With r2SCAN molecular dynamics, we obtain for one impact of a neutral 14.3 eV Xe atom on bare Pt(111) (incident at 45° from the normal, on a line that passes 0.97 Å from Pt at the top and 1.34 Å from Pt at the top, slab at 0 K, depths below the host's highest atom, negative above it) (remark: one trajectory, not a mean) a kinetic energy of the projectile at t = 90.3 fs of 7.30 eV, a kinetic energy of the projectile at t = 94.3 fs of 6.00 eV, a kinetic energy of the projectile at t = 133.7 fs of 6.70 eV, a kinetic energy of the projectile at t = 174.4 fs of 7.13 eV, a kinetic energy of the projectile at t = 234.7 fs of 7.05 eV and a kinetic energy of the projectile at t = 275.2 fs of 7.00 eV.